DFT results

[DFT-PBEsol] orthorhombic Si4TaTi3 (#47): volume = 14.5 Å³/atom